Crystal & Case & Theory & Remark & Initial-state oxygen 1s core-electron binding energy minus its mean value in the film without defects [eV] & Initial-state chemical shift of the O 1s XPS binding energy from the same atom's defect-free value [eV] \\
\hline
glassy InGaZnO$_4$ & O atom (bonded to 3 In and 1 Ga; 3.44 Å from the defect) at interstitial H (charge -1; as a hydroxyl; nearest metals Ga at 2.5 Å, In at 2.6 Å, Zn at 2.8 Å, Zn at 2.9 Å and In at 3.1 Å) & r2SCAN & not checked against measurements; a learned potential made the glass; it may ionize in a larger cell; metals trap two of the electrons, and in HSE06 such forms are almost never as stable as charge +1; without the cell's charged background, about 0.2 eV higher per unit of positive charge; with the core hole its sign may differ & -0.04 & -0.06 \\